Within r2SCAN, the oxygen–tungsten complex (Oᵢ–W_Hf) in ordered Hf₀.₅Zr₀.₅O₂ in No. 7 (ordered alloy, lowest-energy configuration for each charge state) (remark: not checked against measurements) is found to have a relaxation volume of the defect with charge 0 of 5.3 Å3, a formation energy sensitivity to equibiaxial tensile strain in the (001) plane for the defect with charge 0, ∂E_form/∂ε of -87 meV/% and a formation energy change per unit tensile strain under [100] uniaxial stress, defect charge 0 of -67 meV/%.
Within HSE06, a tin interstitial defect (Snᵢ) in monoclinic zirconia in No. 14 (ground-state configuration along the migration path) (remark: not checked against measurements) is found to have a relaxation volume (charge state +4, electron reservoir at the VBM) of 17.7 Å3 and a relaxation volume of the defect with charge +4, electron chemical potential at the CBM of 15.4 Å3.
Within r²SCAN (VASP), Ti on Si's site at the intrinsic stacking fault on (111) in SiC in F-43m (charge 0) is found to have a relaxation volume far from the fault of 5.4 Å3.
The vacancy–titanium complex (V_Hf–Ti_Hf) in m-hafnium oxide (ground-state configuration along the migration path) was studied in r2SCAN (remark: a rival form or path lies close; an unsure charge correction; not checked against measurements), where its relaxation volume (charge state -4, electron reservoir at the VBM) equals 8.2 Å3 and its relaxation volume of the defect with charge -4, electron chemical potential at the CBM equals 4.7 Å3.
Within HSE06, the vacancy–chlorine complex (V_O–Cl_O) in alpha-alumina in No. 167 (most stable geometry for each charge state) (remark: the pair may not be bound; not checked against measurements) is found to have a relaxation volume (charge state +2, electron reservoir at the VBM) of 13.4 Å3 and a relaxation volume of the defect with charge +2, electron chemical potential at the CBM of 29.9 Å3.
A substitutional gold impurity (Au_Si) in silicon (Si) (most stable geometry for each charge state) was studied in r2SCAN (remark: the spin is unsure), where its relaxation volume (charge state -1, electron reservoir at the VBM) equals 2.1 Å3, its relaxation volume of the defect with charge -1, electron chemical potential at the CBM equals 4.9 Å3, its lowest (most negative or least positive) strain derivative of the formation energy among defect orientations, (001) biaxial tension, charge state -1, Fermi level at the valence band maximum equals -171 meV/%, its max. slope of formation energy vs. (001) biaxial tensile strain across orientational variants of the defect, q = -1, E_F = VBM equals 62 meV/%, its dE_f/dε for uniaxial stress ∥ [110] (ε > 0 in tension, q = -1, E_F = E_VBM, min. over orientations) equals -80 meV/% and its formation energy change per unit tensile strain under [110] uniaxial stress, highest value over orientations, q = -1, E_F at the valence band maximum equals 29 meV/%.
Within HSE06, the vacancy–silicon complex (V_Al–Si_Al) in aluminum nitride (AlN) (most stable geometry for each charge state) (remark: not checked against measurements) is found to have a relaxation volume (charge state -1, electron reservoir at the VBM) of 1.0 Å3, a relaxation volume of the defect with charge -1, electron chemical potential at the CBM of -5.9 Å3, a slope of defect formation energy vs. (001) biaxial tensile strain, charge state -1, Fermi level at VBM of -146 meV/%, a dE_f/dε for uniaxial stress ∥ [100] (ε > 0 in tension, q = -1, E_F = E_VBM, min. over orientations) of -71 meV/% and a formation energy change per unit tensile strain under [100] uniaxial stress, highest value over orientations, q = -1, E_F at the valence band maximum of -26 meV/%.
Within DD-r²SCAN, Si on N's site next to interstitial O in β-Si3N4 in P63/m (in its lowest form at each charge) (remark: not checked against measurements) is found to have a relaxation volume (charge state -1, electron reservoir at the VBM) of 16.0 Å3, a relaxation volume of the defect with charge -1, electron chemical potential at the CBM of 13.8 Å3, a slope of defect formation energy vs. (001) biaxial tensile strain, charge state -1, Fermi level at VBM of -311 meV/%, a dE_f/dε for uniaxial stress ∥ [100] (ε > 0 in tension, q = -1, E_F = E_VBM, min. over orientations) of -113 meV/% and a formation energy change per unit tensile strain under [100] uniaxial stress, highest value over orientations, q = -1, E_F at the valence band maximum of -75 meV/%.